Q: What does SOGGA give for VNi₃ (100) (Pmmn) (8.1 Å film)?
A: The surface formation energy is 2.7 J/m^2.

Q: What does r²SCAN give for the (11-20) surface of MoNi2Si3 (R3m) (3.7 Å film)?
A: The surface formation energy is 1.8 J/m^2.

Q: What does r²SCAN give for the (110) surface of TaNbWRu (F-43m) (4.5 Å film)?
A: The surface formation energy is 2.8 J/m^2.

Q: What does r2SCAN+SOC give for Tl₂PtCl₄Br₂ (101) (I4/mmm) (11.4 Å film) (remark: doubtful: it includes the strain energy of another functional's geometry)?
A: The surface formation energy is 0.1 J/m^2.